Computed values

crystal & method & result \\
\hline
protolytic elimination of C$_{2}$H$_{6}$ from Al(C$_{2}$H$_{5}$)$_{3}$ + CH$_{3}$SH to form Al(C$_{2}$H$_{5}$)$_{2}$(CH$_{3}$S) in the gas phase & ωB97X-D3(BJ) & S(TS) − S(separated reactants) at 298 K and 1 bar on the singlet spin surface -176.2 J/(mol K); ZPE(TS) − ΣZPE(isolated reactants) for the singlet path 2.5 kJ/mol \\
gas-phase abstraction pathway from SiH(CH$_{3}$)$_{3}$ + CH$_{3}$ to Si(CH$_{3}$)$_{3}$ + CH$_{4}$ & ωB97X-D3(BJ) & entropy of the doublet transition state relative to the separated reactants at 298 K and 1 bar -118.8 J/(mol K); ZPE contribution to ΔH‡ relative to the separated reactants on the doublet surface 0.3 kJ/mol \\